{"formula": "Ba2MgF6(10-10)", "sg": "P-3m1", "case": "5.0 Å film", "xc": "DFT (r2SCAN)", "E_vac − E_CBM [eV]": 0.32}
{"formula": "Sc4AsS3", "sg": "I4/mmm", "case": "neutral S vacancy defect (site 1 of 2), 32-atom cell", "xc": "DFT (r2SCAN)", "mean outward NN displacement Δr around the defect [Å]": 0.047, "maximum displacement of a host atom from its unrelaxed position [Å]": 0.063}
{"formula": "LuAlNb2O8", "sg": "P1", "case": "neutral O self-interstitial, 36-atom cell", "xc": "DFT (r2SCAN)", "calculated largest energy gap near the Fermi level [eV]": 3.370, "calculated highest occupied to lowest unoccupied eigenvalue gap [eV]": 3.370}
{"formula": "Co3Pt4Ni(100)", "sg": "I4/mmm", "case": "5.7 Å film", "xc": "DFT (PBEsol)", "net spin moment [Bohr magnetons per atom]": 1.07}
{"formula": "KMgAgS2", "sg": "P2/c", "case": "neutral O interstitial, 40-atom cell, from the pure elements", "xc": "DFT (PBEsol)", "ΔEf [eV]": -1.02}
{"formula": "Zr2Ti2As4TeSe3", "sg": "C2", "xc": "PET-OMAD-S (machine-learned potential)", "E_f [eV/atom]": -0.96}
{"formula": "Ir2BiSbSe2", "sg": "P21", "xc": "TASK", "median energy of optical transitions [eV]": 3.668}
{"formula": "Ag2GeS2Te(100)", "sg": "Imm2", "case": "8.3 Å film", "xc": "optB88-vdW", "remark": "doubtful: it includes the strain energy of another functional's geometry", "surface formation energy [J m-2]": 0.39}
{"formula": "HfSi2 (hafnium disilicide)", "sg": "C2/c", "xc": "HSE12s", "near-Fermi-level density of states (DOS, window half-width ≈ 0.4 eV) [states/eV per atom]": 0.221}
{"formula": "Pd2Ni", "sg": "I4/mmm", "case": "neutral Pd vacancy defect, 27-atom cell, Pd-rich", "xc": "SevenNet-0 (machine-learned potential)", "ΔEf [eV]": 1.17}
{"formula": "AgGaTe2", "sg": "I-42d", "case": "Li substituting for Ga, 1 in 8", "xc": "DFT (PBEsol)", "calculated largest energy gap near the Fermi level [eV]": 0.397, "calculated highest occupied to lowest unoccupied eigenvalue gap [eV]": 0.000, "lab value": "undoped AgGaTe2 (chalcopyrite, I-42d): band gap = 1.32 eV (298 K, direct)"}
{"formula": "PtS", "sg": "P42/m", "case": "Ca substituting for Pt (site 3 of 3), 6.25% Ca", "xc": "hybrid DFT (HSE06)", "calculated largest energy gap near the Fermi level [eV]": 1.365, "calculated highest occupied to lowest unoccupied eigenvalue gap [eV]": 1.365, "lab value": "PtS (tetragonal, B17, P42/mmc): band gap = 0.64 eV (polycrystal, thermal gap, p-type)"}
{"formula": "Hf2ZrS4Te2", "sg": "C2/m", "case": "sheet, 1 layer", "xc": "rev-vdW-DF2", "remark": "doubtful: it includes the strain energy of another functional's geometry", "E_f [eV/atom]": -1.35}
{"formula": "LiTaCoAl", "sg": "F-43m", "xc": "PET-OMat-S (machine-learned potential)", "E_f [eV/atom]": -0.33}
{"formula": "Fe3Al (triiron aluminide)", "sg": "Immm", "xc": "DFT (PBEsol)", "S-wave velocity of the polycrystalline material [km/s]": 3.472, "Debye temperature from elastic wave velocities [K]": 514.0}
{"formula": "MoMnFeGa(110)", "sg": "F-43m", "case": "8.2 Å film", "xc": "DFT (PBEsol)", "net spin moment [Bohr magnetons per atom]": 0.49}
{"formula": "TaNbAu2(010)", "sg": "Cmm2", "case": "8.4 Å film", "xc": "optB88-vdW", "work function [eV]": 4.47}
{"formula": "FeCoNi3(001)", "sg": "Cmcm", "case": "6.9 Å film", "xc": "hybrid DFT (HSE06)", "remark": "doubtful: the cells may be in different spin or electronic states, so their differences needn't come from the stated change", "net spin moment [Bohr magnetons per atom]": 1.51}
{"formula": "β-technetium trichloride", "case": "neutral Cl vacancy defect (site 2 of 2), 32-atom cell", "xc": "rev-vdW-DF2", "near-Fermi-level density of states (DOS, window half-width ≈ 0.4 eV) [states/eV per atom]": 0.730}
{"formula": "Pb5S2I6", "sg": "C2/m", "xc": "rVV10", "direction-averaged hole mass mh (harmonic mean) [m0]": 0.802}
{"formula": "CdZn2O3", "sg": "Cc", "xc": "r2SCAN+D4", "calculated direct gap Eg,dir [eV]": 0.572}
{"formula": "YGaI2Cl2", "sg": "P-1", "xc": "optB86b-vdW", "remark": "doubtful: it includes the strain energy of another functional's geometry", "E_f [eV/atom]": -1.65}
{"formula": "Pd7In", "sg": "Fm-3m", "case": "Ag on the In site, 1 in 4", "xc": "r2SCAN-L", "near-Fermi-level density of states (DOS, window half-width ≈ 0.4 eV) [states/eV per atom]": 1.229}
{"formula": "YAgS2", "case": "(001) film, about 12 Å thick (on the ordered crystal's own axes)", "xc": "hybrid DFT (HSE06)", "E_vac − E_CBM [eV]": 3.21}
{"formula": "AgF3", "sg": "Pnma", "case": "(100) surface, 8.6 Å film", "xc": "WC", "remark": "doubtful", "work function [eV]": 8.46}
{"formula": "LaPTe", "case": "(010) film, about 8 Å thick (on the ordered crystal's own axes), with S for the outermost Te", "xc": "optB88-vdW", "VBM depth below vacuum [eV]": 4.09}
{"formula": "LuHCl", "case": "sheet", "xc": "DFT (r2SCAN)", "a-axis lattice constant [Å]": 3.625, "thickness between the outermost atoms [Å]": 5.963}
{"formula": "La3ScZn4", "sg": "P4/mmm", "case": "Zr on the Sc site, 1 in 4", "xc": "DFT (PBEsol)", "substitutional energy [eV]": 0.28}
{"formula": "Mn3Pt12Ga", "sg": "P4/mmm", "case": "Ir substituting for Pt (site 3 of 5), 8.33% Ir", "xc": "hybrid DFT (HSE06)", "near-Fermi-level density of states (DOS, window half-width ≈ 0.4 eV) [states/eV per atom]": 0.463, "spin polarisation in the vicinity of the Fermi level [%]": 9.88, "net spin magnetic moment per cell [μB]": 14.54, "largest local magnetic moment (spin contribution) [μB]": 4.347}
{"formula": "Hf2B3", "sg": "Cmcm", "case": "(100) surface, 3.4 Å film", "xc": "HSEsol", "work function [eV]": 4.17}
{"formula": "Sn3Ge7Si6", "sg": "R3m", "xc": "hybrid DFT (HSE06)", "calculated highest occupied to lowest unoccupied eigenvalue gap [eV]": 0.086}
{"formula": "CoPt3", "case": "(111) film, about 11 Å thick, with Ti for the outermost Co", "xc": "hybrid DFT (HSE06)", "work function [eV]": 5.29}